Relaxed structures from a DFT study of these cases:
- W on Ga's site with added H near the interface of amorphous Al2O3 on β-Ga2O3(-201)
- W on Ga's site near the interface of amorphous Al2O3 on β-Ga2O3(-201)

They can include metastable forms and reference structures, such as a clean host or a free molecule. Learned potentials proposed many of the starting structures, and made any amorphous part.

A periodic cell (Al48Ga59HO162W, charge +1, net moment 3 μB), relaxed in r2SCAN:
271
Lattice="10.5862 0 0 0.3246 10.5813 0 0 0 25.3893" pbc="T T T"
Al 0.461 9.965 0.03
Ga 5.979 8.704 0.112
Ga 3.68 6.688 0.203
Ga 9.88 2.297 0.324
Ga 7.846 0.165 0.42
Ga 1.684 4.279 0.409
O 3.37 4.887 0.829
O 5.447 6.971 0.79
O 0.979 2.72 1.087
O 6.197 4.035 1.15
O 0.392 5.552 1.062
O 8.381 6.155 1.147
O 7.603 9.108 1.052
O 4.767 9.967 1.099
O 9.607 0.507 1.2
O 3.874 1.93 1.232
O 6.645 1.44 1.261
O 2.614 7.726 1.279
O 10.497 8.53 1.316
O 1.851 10.476 1.345
O 8.804 3.401 1.408
Ga 6.453 5.906 2.007
Ga 4.337 3.787 2.077
Ga 2.098 1.644 2.186
Ga 1.039 7.219 2.223
Ga 8.702 8.057 2.182
Ga 3.232 9.291 2.155
Ga 5.098 0.792 2.384
Ga 9.359 4.982 2.446
Ga 7.253 2.917 2.456
Ga 10.861 10.159 2.645
O 4.942 5.327 3.123
O 2.756 3.23 3.175
O 9.896 6.742 3.247
O 7.141 7.367 3.154
O 3.343 0.386 3.285
O 5.497 2.526 3.321
O 7.655 4.649 3.348
O 2.077 6.081 3.413
O 4.298 8.208 3.433
O 1.498 8.883 3.422
O 10.49 3.97 3.547
O 9.279 9.476 3.465
O 6.443 10.262 3.535
O 0.653 1.169 3.556
O 8.286 1.766 3.582
Ga 1.63 4.415 4.006
Ga 3.796 6.51 3.964
Ga 6.011 8.521 4.023
Ga 9.924 2.331 4.122
Ga 7.789 0.098 4.17
H 1.484 1.558 4.93
Ga 3.382 0.328 5.114
Ga 9.751 6.886 5.115
Ga 5.421 2.648 5.171
Ga 7.554 4.779 5.192
Ga 1.378 8.955 5.26
O 7.112 3.077 5.738
O 9.256 5.214 5.715
O 0.841 7.284 5.74
O 4.938 0.97 5.761
O 2.012 1.519 5.784
O 3.085 9.361 5.777
O 4.323 3.896 5.894
O 1.43 4.532 5.876
O 6.429 5.983 5.939
O 3.673 6.597 5.872
O 8.607 8.053 5.941
O 5.875 8.708 5.907
O 7.702 0.25 6.01
O 9.884 2.372 5.985
O 10.787 10.152 6.01
Ga 8.105 2.02 7.017
W 2.672 3.25 6.959
Ga 10.248 4.15 6.975
Ga 4.906 5.394 6.955
Ga 1.893 6.255 6.952
Ga 7.076 7.48 6.975
Ga 4.123 8.301 6.97
Ga 9.226 9.55 7.003
Ga 6.289 10.459 7.014
Ga 0.4 1.068 7.105
O 9.297 0.75 8.038
O 6.591 1.415 8.03
O 0.852 2.817 7.981
O 8.73 3.56 8.013
O 3.134 5.034 7.973
O 0.366 5.627 8.009
O 5.305 7.099 7.993
O 2.538 7.757 7.979
O 7.479 9.204 8.009
O 4.744 9.837 7.99
O 1.582 0.035 8.202
O 3.819 2.068 8.212
O 5.911 4.288 8.213
O 8.109 6.401 8.213
O 10.289 8.494 8.221
Ga 3.282 0.428 8.817
Ga 5.455 2.611 8.827
Ga 7.584 4.75 8.824
Ga 9.798 6.822 8.813
Ga 1.393 8.939 8.794
Ga 9.179 0.897 9.907
Ga 0.775 3.023 9.871
Ga 2.98 5.146 9.868
Ga 5.173 7.243 9.869
Ga 7.345 9.35 9.882
O 2.499 3.439 10.349
O 0.31 1.327 10.394
O 4.676 5.568 10.427
O 6.87 7.665 10.425
O 9.042 9.784 10.422
O 3.119 0.618 10.649
O 8.023 2.113 10.636
O 10.208 4.23 10.62
O 4.002 8.439 10.613
O 1.259 9.082 10.642
O 6.177 10.569 10.608
O 5.296 2.764 10.673
O 7.471 4.885 10.682
O 1.823 6.334 10.653
O 9.671 6.977 10.669
Ga 1.351 0.267 11.648
Ga 6.475 1.52 11.673
Ga 3.528 2.403 11.665
Ga 8.662 3.653 11.675
Ga 5.695 4.52 11.723
Ga 0.257 5.756 11.693
Ga 7.888 6.619 11.726
Ga 2.454 7.864 11.672
Ga 10.086 8.721 11.682
Ga 4.643 9.974 11.654
O 1.977 1.812 12.627
O 10.702 10.279 12.633
O 4.731 1.163 12.721
O 6.927 3.289 12.746
O 4.113 3.952 12.656
O 6.318 6.059 12.708
O 8.528 8.161 12.673
O 2.876 9.599 12.678
O 7.524 0.431 12.834
O 9.717 2.566 12.824
O 1.303 4.665 12.836
O 9.119 5.402 12.775
O 0.69 7.526 12.787
O 5.69 8.895 12.832
O 3.465 6.834 12.941
Ga 9.217 0.893 13.364
Ga 0.818 2.997 13.402
Ga 7.37 9.339 13.43
Ga 2.961 5.145 13.465
Ga 5.157 7.262 13.48
Al 4.668 1.205 14.53
Al 6.886 3.377 14.547
Al 2.793 9.728 14.45
Al 9.137 5.489 14.606
Al 0.564 7.637 14.609
O 4.454 10.144 14.94
O 6.298 1.753 14.998
O 1.296 0.249 15.142
O 8.546 3.867 15.076
O 0.19 5.967 15.111
O 9.082 0.981 15.193
O 0.737 2.919 15.225
O 5.663 4.528 15.208
O 2.167 8.23 15.164
O 2.878 5.046 15.269
O 8.009 6.674 15.312
O 5.329 7.369 15.32
O 7.264 9.487 15.263
O 3.524 2.307 15.354
O 9.985 8.754 15.396
Al 6.431 6.068 15.927
Al 1.855 1.716 16.014
Al 7.304 0.673 16.122
Al 4.061 3.894 16.103
Al 9.64 2.732 16.223
Al 5.56 9.051 16.173
Al 10.495 10.352 16.181
Al 8.458 8.294 16.43
Al 1.356 5.153 16.451
Al 2.343 8.306 16.974
O 5.643 0.131 17.061
O 0.108 1.374 17.126
O 7.971 2.254 17.073
O 10.473 4.176 17.188
O 8.724 10.2 17.239
O 1.501 6.781 17.345
O 6.746 8.078 17.34
O 3.95 9.05 17.262
O 2.645 4.169 17.432
O 6.93 5.243 17.396
O 2.605 1.036 17.548
O 1.038 9.455 17.454
O 5.091 3.512 17.666
O 9.307 7.191 17.702
Al 4.094 0.144 17.92
Al 6.972 3.403 18.096
Al 1.079 0.426 18.287
Al 8.207 5.941 18.366
Al 3.81 4.117 18.724
Al 0.322 7.424 18.684
Al 7.791 0.542 18.819
Al 10.213 4.106 18.921
O 8.46 4.253 18.993
Al 6.625 8.272 19.113
O 6.62 1.913 19.172
O 10.699 5.75 19.554
O 2.103 7.91 19.62
O 4.364 0.445 19.669
O 4.176 5.565 19.658
O 7.478 6.806 19.723
O 4.922 8.342 19.716
O 7.54 9.636 19.709
O 9.138 0.689 19.896
O 0.46 2.873 19.86
O 10.298 8.586 19.921
O 1.164 0.173 19.958
O 3.487 2.942 20.005
Al 3.606 7.177 20.11
Al 5.21 2.066 20.277
Al 1.937 3.073 20.816
Al 1.23 9.104 20.846
Al 4.406 9.714 20.794
Al 10.528 1.278 20.898
Al 9.055 9.607 20.859
O 5.816 3.724 20.967
Al 5.033 5.305 21.333
Al 0.329 5.832 21.299
Al 7.987 6.501 21.394
O 1.665 4.668 21.664
O 9.245 5.249 21.843
O 4.083 6.864 21.801
O 2.909 9.431 21.77
O 8.645 8.039 21.92
O 10.598 10.244 21.928
O 5.396 1.481 21.979
O 1.57 1.829 21.953
O 0.909 7.335 22
O 6.408 6.246 22.08
O 5.533 9.322 22.09
O 9.494 2.216 22.24
O 8.143 10.541 22.334
Al 6.155 0.073 22.743
Al 5.609 3.145 22.752
O 4.295 4.42 22.767
Al 5.48 7.645 22.822
Al 8.894 3.747 22.888
Al 9.262 0.654 23.208
Al 2.653 4.776 23.156
O 7.197 3.716 23.486
Al 3.102 9.42 23.554
Al 1.737 1.733 23.671
Al 0.977 7.389 23.731
Al 8.623 8.32 23.661
O 6.919 7.977 23.994
O 3.049 0.541 24.105
O 2.065 3.421 24.144
O 2.182 6.138 24.221
O 9.863 7.068 24.236
O 4.261 8.16 24.192
O 1.526 8.969 24.276
O 0.239 1.046 24.368
O 5.27 2.437 24.406
O 9.755 4.153 24.414
O 9.411 9.749 24.422
O 6.192 10.51 24.501
O 8.258 1.689 24.685
Al 4.487 0.992 25.127
Al 6.822 2.901 25.129
Al 9.578 5.681 25.279

A periodic cell (Al48Ga59HO162W, charge +1, net moment 3 μB), relaxed in r2SCAN:
271
Lattice="10.5862 0 0 0.3246 10.5813 0 0 0 25.3893" pbc="T T T"
Al 0.447 9.947 0.01
Ga 5.957 8.672 0.123
Ga 3.658 6.668 0.196
Ga 9.864 2.26 0.332
Ga 7.811 0.138 0.393
Ga 1.658 4.253 0.408
O 3.343 4.872 0.83
O 5.419 6.936 0.816
O 0.961 2.697 1.095
O 0.371 5.528 1.066
O 7.579 9.082 1.052
O 4.752 9.96 1.096
O 9.573 0.474 1.173
O 3.865 1.923 1.24
O 6.157 4.024 1.186
O 8.36 6.133 1.155
O 6.638 1.428 1.26
O 2.599 7.702 1.276
O 10.468 8.499 1.296
O 1.836 10.445 1.302
O 8.761 3.388 1.379
Ga 4.307 3.756 2.046
Ga 6.419 5.871 2.044
Ga 3.193 9.292 2.14
Ga 2.058 1.613 2.224
Ga 1.009 7.199 2.203
Ga 8.668 8.016 2.174
Ga 5.069 0.769 2.394
Ga 7.259 2.876 2.47
Ga 9.335 4.95 2.454
Ga 10.826 10.117 2.61
O 2.752 3.226 3.191
O 4.871 5.275 3.207
O 9.867 6.712 3.246
O 7.099 7.342 3.167
O 3.314 0.394 3.287
O 5.511 2.489 3.336
O 7.627 4.628 3.361
O 2.029 6.064 3.402
O 4.284 8.221 3.402
O 1.481 8.846 3.39
O 0.612 1.079 3.477
O 10.46 3.92 3.548
O 9.258 9.425 3.452
O 6.445 10.258 3.534
O 8.307 1.751 3.609
Ga 3.727 6.563 3.922
Ga 1.583 4.39 3.997
Ga 5.984 8.531 4.027
Ga 7.804 0.071 4.16
Ga 9.992 2.249 4.159
H 4.25 4.33 4.902
Ga 3.19 0.478 5.134
Ga 9.749 6.891 5.111
Ga 5.562 2.466 5.166
Ga 7.56 4.776 5.209
Ga 1.371 8.964 5.227
O 9.26 5.218 5.723
O 0.842 7.292 5.723
O 3.073 9.393 5.733
O 4.878 0.92 5.767
O 7.141 3.073 5.78
O 4.404 3.88 5.759
O 3.681 6.579 5.849
O 2.01 1.613 5.941
O 1.456 4.551 5.872
O 8.611 8.059 5.943
O 5.869 8.695 5.911
O 7.687 0.249 6.002
O 9.879 2.386 6.006
O 6.429 5.97 5.973
O 10.774 10.151 5.976
Ga 1.893 6.275 6.937
Ga 4.107 8.356 6.945
Ga 0.487 1.08 7.005
Ga 8.153 2.005 7.043
W 2.677 3.264 6.974
Ga 10.261 4.155 6.985
Ga 4.921 5.488 7.049
Ga 7.091 7.497 6.976
Ga 9.242 9.567 7.003
Ga 6.278 10.45 7.012
O 9.338 0.753 8.021
O 6.595 1.42 8.015
O 0.894 2.871 7.993
O 8.746 3.566 8.034
O 3.184 5.089 7.965
O 0.379 5.645 8.004
O 5.308 7.147 8.006
O 2.541 7.78 7.952
O 7.485 9.215 8.009
O 4.742 9.845 8.002
O 1.569 0.04 8.225
O 3.832 2.086 8.22
O 5.908 4.28 8.188
O 8.11 6.406 8.217
O 10.291 8.498 8.218
Ga 3.269 0.445 8.805
Ga 5.47 2.602 8.842
Ga 7.586 4.753 8.822
Ga 9.801 6.828 8.813
Ga 1.393 8.946 8.795
Ga 9.209 0.91 9.888
Ga 0.795 3.047 9.874
Ga 3.001 5.169 9.869
Ga 5.186 7.274 9.887
Ga 7.362 9.37 9.882
O 0.326 1.354 10.405
O 2.522 3.465 10.35
O 4.702 5.586 10.417
O 6.887 7.685 10.428
O 9.059 9.803 10.418
O 5.866 0.005 10.607
O 3.129 0.637 10.647
O 8.041 2.119 10.628
O 10.222 4.248 10.624
O 1.836 6.351 10.649
O 4.007 8.459 10.619
O 1.264 9.09 10.645
O 5.314 2.778 10.678
O 7.477 4.892 10.678
O 9.68 6.988 10.669
Ga 1.364 0.284 11.647
Ga 6.494 1.532 11.675
Ga 3.54 2.418 11.666
Ga 8.676 3.661 11.67
Ga 5.711 4.534 11.726
Ga 0.269 5.771 11.694
Ga 7.903 6.633 11.727
Ga 2.461 7.881 11.677
Ga 10.097 8.738 11.68
Ga 4.652 9.995 11.654
O 1.991 1.829 12.63
O 10.716 10.292 12.634
O 4.741 1.175 12.721
O 6.941 3.298 12.745
O 4.128 3.968 12.654
O 6.33 6.075 12.706
O 8.541 8.176 12.672
O 2.883 9.614 12.679
O 7.537 0.442 12.836
O 9.727 2.58 12.828
O 1.315 4.679 12.837
O 9.126 5.412 12.774
O 0.698 7.534 12.787
O 5.7 8.91 12.829
O 3.477 6.846 12.938
Ga 9.23 0.905 13.364
Ga 0.828 3.011 13.405
Ga 7.38 9.351 13.43
Ga 2.974 5.158 13.467
Ga 5.167 7.277 13.477
Al 4.673 1.211 14.53
Al 6.892 3.382 14.547
Al 2.797 9.736 14.452
Al 9.141 5.495 14.605
Al 0.568 7.643 14.61
O 4.459 10.15 14.941
O 6.303 1.758 14.998
O 1.301 0.258 15.144
O 8.551 3.872 15.076
O 0.194 5.971 15.111
O 9.089 0.988 15.194
O 0.745 2.929 15.228
O 5.668 4.534 15.206
O 2.171 8.236 15.164
O 2.885 5.055 15.27
O 8.012 6.681 15.311
O 5.333 7.376 15.317
O 7.268 9.494 15.262
O 3.529 2.313 15.354
O 9.989 8.759 15.397
Al 6.435 6.074 15.926
Al 1.86 1.724 16.018
Al 7.308 0.677 16.121
Al 4.066 3.899 16.102
Al 9.642 2.736 16.222
Al 5.563 9.056 16.173
Al 10.501 10.357 16.181
Al 1.357 5.154 16.45
Al 8.462 8.298 16.431
Al 2.345 8.309 16.974
O 5.647 0.134 17.064
O 0.112 1.38 17.127
O 7.971 2.257 17.071
O 10.471 4.18 17.187
O 8.726 10.202 17.238
O 1.503 6.782 17.344
O 6.746 8.078 17.337
O 3.953 9.053 17.263
O 2.644 4.166 17.43
O 6.933 5.244 17.392
O 1.042 9.461 17.453
O 2.61 1.04 17.551
O 5.092 3.516 17.665
O 9.309 7.19 17.7
Al 4.097 0.146 17.923
Al 6.971 3.403 18.095
Al 1.082 0.43 18.288
Al 8.21 5.939 18.363
Al 3.806 4.111 18.724
Al 0.322 7.418 18.686
Al 7.785 0.538 18.819
Al 10.211 4.099 18.919
O 8.458 4.25 18.992
Al 6.62 8.266 19.112
O 6.617 1.913 19.173
O 10.697 5.742 19.553
O 2.099 7.904 19.622
O 4.365 0.439 19.674
O 4.169 5.556 19.664
O 7.476 6.8 19.718
O 4.919 8.333 19.72
O 7.535 9.63 19.705
O 9.134 0.684 19.892
O 0.458 2.865 19.857
O 10.293 8.58 19.921
O 1.161 0.168 19.958
O 3.486 2.935 20.005
Al 3.601 7.17 20.115
Al 5.209 2.062 20.285
Al 1.935 3.06 20.815
Al 1.223 9.1 20.845
Al 4.402 9.706 20.797
Al 10.521 1.271 20.897
Al 9.047 9.6 20.858
O 5.813 3.716 20.979
Al 5.025 5.294 21.338
Al 0.321 5.816 21.299
Al 7.98 6.489 21.388
O 1.659 4.653 21.665
O 9.236 5.237 21.84
O 4.075 6.855 21.807
O 2.903 9.421 21.771
O 8.63 8.029 21.92
O 10.59 10.237 21.923
O 5.388 1.476 21.989
O 1.565 1.818 21.953
O 0.897 7.319 21.998
O 6.401 6.237 22.075
O 5.524 9.314 22.1
O 9.487 2.209 22.236
O 8.131 10.541 22.319
Al 6.149 0.066 22.746
Al 5.605 3.139 22.767
O 4.288 4.411 22.776
Al 5.474 7.633 22.823
Al 8.887 3.737 22.892
Al 9.248 0.645 23.202
Al 2.642 4.757 23.16
O 7.191 3.715 23.504
Al 3.095 9.405 23.555
Al 1.731 1.714 23.671
Al 0.962 7.37 23.727
Al 8.609 8.293 23.663
O 6.904 7.952 24.003
O 3.049 0.527 24.104
O 2.056 3.402 24.147
O 2.17 6.122 24.219
O 9.848 7.045 24.236
O 4.257 8.146 24.201
O 1.515 8.949 24.263
O 0.228 1.028 24.36
O 5.27 2.428 24.42
O 9.754 4.141 24.412
O 9.393 9.728 24.404
O 6.2 10.498 24.509
O 8.247 1.671 24.672
Al 4.484 0.979 25.135
Al 6.824 2.89 25.147
Al 9.559 5.661 25.283

A periodic cell (Al48Ga59HO162W, charge +1, net moment 3 μB), relaxed in r2SCAN:
271
Lattice="10.5862 0 0 0.3246 10.5813 0 0 0 25.3893" pbc="T T T"
Al 0.462 9.939 0.014
Ga 5.971 8.679 0.116
Ga 3.679 6.658 0.203
Ga 9.879 2.257 0.333
Ga 7.827 0.141 0.404
Ga 1.686 4.24 0.421
O 3.372 4.859 0.822
O 5.446 6.942 0.784
O 7.598 9.081 1.043
O 0.98 2.682 1.085
O 0.394 5.519 1.066
O 4.766 9.951 1.099
O 9.59 0.47 1.171
O 3.879 1.912 1.233
O 6.2 4.016 1.154
O 8.384 6.134 1.15
O 6.651 1.425 1.262
O 2.612 7.696 1.27
O 10.486 8.494 1.3
O 1.851 10.433 1.304
O 8.804 3.383 1.394
Ga 6.453 5.88 2.008
Ga 4.34 3.76 2.071
Ga 3.216 9.275 2.147
Ga 2.077 1.601 2.215
Ga 1.039 7.189 2.217
Ga 8.691 8.021 2.17
Ga 5.076 0.785 2.401
Ga 7.27 2.889 2.466
Ga 9.372 4.945 2.454
Ga 10.841 10.113 2.611
O 4.94 5.306 3.123
O 2.766 3.206 3.169
O 9.893 6.713 3.244
O 7.127 7.353 3.156
O 3.324 0.382 3.288
O 5.508 2.515 3.326
O 7.661 4.633 3.345
O 2.072 6.05 3.412
O 4.29 8.193 3.413
O 1.492 8.838 3.392
O 0.628 1.074 3.479
O 9.265 9.437 3.454
O 6.445 10.263 3.532
O 8.322 1.761 3.596
O 10.502 3.928 3.558
Ga 3.789 6.498 3.94
Ga 1.641 4.375 4.009
Ga 5.993 8.53 4.002
Ga 7.8 0.092 4.143
Ga 10.008 2.258 4.136
Ga 3.2 0.493 5.133
Ga 9.745 6.899 5.102
Ga 5.41 2.647 5.171
Ga 7.556 4.775 5.184
Ga 1.38 8.967 5.223
O 9.251 5.23 5.721
O 0.831 7.305 5.735
O 4.863 0.996 5.769
O 7.094 3.088 5.755
O 3.067 9.418 5.754
O 4.328 3.914 5.905
O 1.442 4.553 5.879
O 6.44 5.986 5.946
O 3.672 6.624 5.856
O 8.608 8.062 5.945
O 5.869 8.717 5.895
O 7.686 0.257 5.989
O 2.005 1.615 5.953
O 9.862 2.391 5.988
O 10.778 10.146 5.985
Ga 4.909 5.421 6.942
Ga 1.889 6.282 6.924
Ga 4.108 8.338 6.919
Ga 6.269 10.469 6.947
Ga 0.471 1.086 6.992
Ga 8.123 2.022 6.991
W 2.67 3.278 6.96
Ga 10.249 4.164 6.957
Ga 7.075 7.499 6.963
Ga 9.229 9.573 6.989
O 9.316 0.763 8.008
O 6.579 1.417 8.007
O 0.843 2.868 7.987
O 8.735 3.567 8.028
O 3.146 5.106 7.971
O 0.369 5.646 8.012
O 5.3 7.129 7.979
O 2.537 7.781 7.973
O 7.469 9.226 7.994
O 4.745 9.861 7.982
O 5.9 4.305 8.239
O 8.098 6.424 8.226
O 10.273 8.515 8.231
O 1.559 0.06 8.251
O 3.744 2.169 8.42
Ga 3.272 0.405 8.817
Ga 5.506 2.613 8.842
Ga 7.586 4.766 8.813
Ga 9.793 6.838 8.803
Ga 1.381 8.954 8.782
H 3.024 2.908 9.471
Ga 0.666 3.054 9.823
Ga 2.981 5.276 9.818
Ga 5.184 7.274 9.844
Ga 9.18 0.906 9.864
Ga 7.344 9.375 9.855
O 2.531 3.433 10.223
O 0.296 1.365 10.41
O 4.67 5.602 10.431
O 6.867 7.696 10.429
O 9.034 9.81 10.424
O 5.856 0.003 10.619
O 8.029 2.125 10.627
O 10.203 4.268 10.642
O 4.001 8.453 10.61
O 1.257 9.096 10.645
O 3.13 0.64 10.669
O 5.294 2.768 10.698
O 7.467 4.897 10.683
O 1.809 6.354 10.669
O 9.667 6.997 10.67
Ga 1.352 0.284 11.636
Ga 6.504 1.522 11.678
Ga 8.649 3.668 11.687
Ga 5.7 4.538 11.713
Ga 0.238 5.796 11.722
Ga 7.885 6.641 11.718
Ga 2.452 7.893 11.684
Ga 10.081 8.744 11.672
Ga 4.653 9.966 11.655
Ga 3.593 2.357 11.787
O 1.973 1.845 12.611
O 4.103 3.975 12.64
O 10.712 10.293 12.631
O 6.318 6.069 12.705
O 8.534 8.173 12.675
O 2.88 9.615 12.682
O 7.535 0.438 12.844
O 4.754 1.153 12.768
O 9.715 2.581 12.828
O 6.928 3.297 12.751
O 1.322 4.663 12.795
O 9.116 5.416 12.781
O 0.689 7.535 12.793
O 5.696 8.901 12.839
O 3.467 6.851 12.942
Ga 9.228 0.903 13.369
Ga 0.81 3.019 13.409
Ga 7.377 9.346 13.438
Ga 2.956 5.168 13.469
Ga 5.161 7.269 13.487
Al 2.793 9.728 14.458
Al 4.688 1.185 14.584
Al 6.89 3.382 14.556
Al 9.134 5.498 14.613
Al 0.564 7.642 14.62
O 4.455 10.127 14.949
O 6.314 1.758 15.01
O 1.3 0.26 15.135
O 8.551 3.873 15.076
O 0.195 5.963 15.102
O 9.091 0.984 15.197
O 0.744 2.931 15.227
O 5.663 4.532 15.208
O 2.167 8.232 15.172
O 2.877 5.045 15.266
O 8.007 6.681 15.316
O 5.328 7.368 15.325
O 7.266 9.491 15.269
O 3.53 2.305 15.357
O 9.985 8.757 15.402
Al 6.433 6.071 15.937
Al 1.854 1.719 16.023
Al 7.314 0.677 16.133
Al 4.065 3.895 16.107
Al 9.641 2.737 16.229
Al 5.559 9.046 16.184
Al 10.501 10.355 16.186
Al 8.459 8.296 16.441
Al 1.356 5.149 16.456
Al 2.341 8.306 16.989
O 5.634 0.137 17.051
O 0.117 1.382 17.124
O 7.977 2.261 17.068
O 10.474 4.177 17.191
O 8.725 10.201 17.244
O 1.494 6.778 17.34
O 6.746 8.077 17.345
O 3.95 9.046 17.27
O 2.65 4.165 17.428
O 6.937 5.238 17.397
O 1.042 9.467 17.449
O 2.608 1.036 17.551
O 5.095 3.509 17.663
O 9.309 7.183 17.703
Al 4.092 0.139 17.929
Al 6.976 3.397 18.103
Al 1.079 0.432 18.295
Al 8.214 5.931 18.372
Al 3.812 4.106 18.727
Al 0.323 7.407 18.695
Al 7.795 0.528 18.835
Al 10.216 4.092 18.927
O 8.463 4.242 18.994
Al 6.626 8.259 19.123
O 6.623 1.901 19.168
O 10.701 5.735 19.557
O 2.104 7.898 19.608
O 4.37 0.434 19.673
O 4.175 5.555 19.657
O 7.482 6.794 19.725
O 4.923 8.331 19.716
O 7.545 9.622 19.71
O 9.152 0.678 19.89
O 0.47 2.857 19.853
O 10.3 8.575 19.92
O 1.173 0.16 19.96
O 3.489 2.927 20
Al 3.606 7.167 20.115
Al 5.214 2.055 20.282
Al 1.942 3.056 20.82
Al 1.231 9.091 20.85
Al 4.411 9.703 20.8
Al 10.534 1.263 20.907
Al 9.059 9.592 20.869
O 5.817 3.711 20.964
Al 5.032 5.29 21.336
Al 0.329 5.811 21.305
Al 7.988 6.484 21.398
O 1.667 4.649 21.666
O 9.245 5.229 21.838
O 4.085 6.85 21.801
O 2.913 9.412 21.768
O 8.646 8.023 21.923
O 10.601 10.228 21.923
O 5.398 1.467 21.979
O 1.574 1.811 21.954
O 0.911 7.317 21.993
O 6.408 6.23 22.077
O 5.541 9.307 22.09
O 9.498 2.201 22.233
O 8.144 10.54 22.316
Al 6.16 0.06 22.745
Al 5.612 3.129 22.759
O 4.294 4.4 22.763
Al 5.483 7.631 22.826
Al 8.895 3.727 22.892
Al 9.259 0.64 23.209
Al 2.653 4.752 23.163
O 7.197 3.702 23.488
Al 3.104 9.401 23.556
Al 1.741 1.71 23.675
Al 0.98 7.365 23.727
Al 8.625 8.285 23.67
O 6.918 7.954 23.994
O 3.058 0.522 24.1
O 2.066 3.397 24.146
O 2.188 6.12 24.214
O 9.867 7.036 24.233
O 4.266 8.146 24.19
O 1.525 8.946 24.259
O 0.238 1.022 24.357
O 5.276 2.416 24.408
O 9.761 4.135 24.407
O 9.408 9.723 24.403
O 6.205 10.493 24.503
O 8.258 1.668 24.672
Al 4.492 0.971 25.137
Al 6.826 2.883 25.138
Al 9.581 5.653 25.284
